DFT results

Calculations on monoclinic CoNbTe₂ (P2₁/c) with r2SCAN yield a density of 7.07 g/cm³, an energy above competing phases of 86 meV/atom, a cohesive energy of 4.30 eV/atom and a states at Fermi level of 0.47 per eV per atom. Calculations on monoclinic CuMnF₄ (P2₁/c) with r2SCAN yield a density of 4.42 g/cm³, an energy above competing phases of -16 meV/atom and a cohesive energy of 4.15 eV/atom. Calculations on tetragonal GeTa₂O₇ (P4₂/mmc) with r2SCAN+rVV10 yield a density of 7.23 g/cm³, an energy above competing phases of 230 meV/atom and a cohesive energy of 6.60 eV/atom. Calculations on monoclinic ScTi₃Fe₄Sn₄ (Pm) with r2SCAN yield a density of 7.11 g/cm³, a cohesive energy of 4.35 eV/atom and a states at Fermi level of 0.356 per eV per atom. Calculations on Hf2VRu3 (P-3m1) with r2SCAN yield a density of 12.46 g/cm³, an energy above competing phases of 70 meV/atom, a cohesive energy of 6.66 eV/atom and a states at Fermi level of 0.47 per eV per atom. With r2SCAN, we obtain for tetragonal Li₂MgHfO₄ (I-4m2) a density of 5.95 g/cm³, an energy above competing phases of 13 meV/atom and a cohesive energy of 5.81 eV/atom. Calculations on monoclinic Sr₃O₂ (P2₁/c) with r2SCAN yield a density of 3.83 g/cm³, an energy above competing phases of 47 meV/atom, a cohesive energy of 4.55 eV/atom and a states at Fermi level of 0.16 per eV per atom. Calculations on YPdRuO5 (P2/m) with r2SCAN yield a density of 6.65 g/cm³, an energy above competing phases of 114 meV/atom and a cohesive energy of 5.36 eV/atom. Calculations on monoclinic TlFeTe₂ (C2/c) with r2SCAN+rVV10 yield a density of 6.72 g/cm³, an energy above competing phases of 60 meV/atom and a cohesive energy of 3.21 eV/atom. Calculations on monoclinic Pt₃Ge₅ (Pm) with r2SCAN yield a density of 11.08 g/cm³, an energy above competing phases of 35 meV/atom, a cohesive energy of 4.90 eV/atom and a states at Fermi level of 0.28 per eV per atom. Calculations on Ba2NiAs2 (Cmcm) with r2SCAN yield a density of 6.10 g/cm³, an energy above competing phases of 172 meV/atom, a cohesive energy of 3.78 eV/atom and a states at Fermi level of 0.34 per eV per atom. Calculations on monoclinic Co₂Pd₇Te₆ (C2) with r2SCAN yield a density of 8.56 g/cm³, an energy above competing phases of 67 meV/atom, a cohesive energy of 3.72 eV/atom and a states at Fermi level of 0.38 per eV per atom.